Computed values

| Formula | Case | Theory | Remark | Bond dissociation energy at 0 K [eV] |
|---|---|---|---|---|
| the gas-phase dissociation Sc(NEtMe)2(OH) → Sc(NEtMe)(OH) + NEtMe | - | PBE0-D3(BJ)//ωB97X-D3(BJ) | not checked against measurements | 3.54 |
| gas-phase dissociation W(O)Et4 → W(O)Et3 + C2H5 | - | ωB97M-V//ωB97X-D3(BJ) | not checked against measurements | 1.74 |
| dissociation of gaseous Ni(CO)3(PH3) into Ni(CO)3 and PH3 | - | CCSD(T)//ωB97X-D3(BJ) | not checked against measurements; some of this molecule's thresholds have a large triples correction | 1.13 |
| gas-phase dissociation Si(CH2tBu)Cl3 → SiCl3 + CH2tBu | - | CCSD(T)//ωB97X-D3(BJ) | not checked against measurements | 3.91 |
| gas-phase dissociation MnEt(CO)5 → MnEt(CO)4 + CO | - | PBE0-D3(BJ)//ωB97X-D3(BJ) | not checked against measurements | 1.05 |
| gas-phase dissociation BMe3(thf) → BMe3 + THF | thf: tetrahydrofuran | CCSD(T)//ωB97X-D3(BJ) | not checked against measurements | 0.35 |
| gas-phase dissociation Co(CO)2(NO)(thf) → Co(CO)(NO)(thf) + CO | thf: tetrahydrofuran | B2GP-PLYP-D3(BJ)//ωB97X-D3(BJ) | not checked against measurements | 1.68 |
| the gas-phase dissociation ScCp2H → ScCp2 + H | - | PBE0-D3(BJ)//ωB97X-D3(BJ) | not checked against measurements | 2.72 |
| gas-phase dissociation Mo(vtms)(CO)4 → Mo(CO)4 + SiMe3(vinyl) | vtms: vinyltrimethylsilane | ωB97M-V//ωB97X-D3(BJ) | not checked against measurements; a structure keeps a stray imaginary mode | 1.56 |
| gas-phase dissociation S(OtBu)2 → S(OtBu) + OtBu | - | ωB97M-V//ωB97X-D3(BJ) | not checked against measurements | 2.80 |
| the gas-phase dissociation PMe2(NEtMe) → PMe(NEtMe) + CH3 | - | PBE0-D3(BJ)//ωB97X-D3(BJ) | not checked against measurements | 2.86 |
| gas-phase dissociation LaCl3(NMe3) → LaCl3 + NMe3 | - | ωB97M-V//ωB97X-D3(BJ) | not checked against measurements | 1.50 |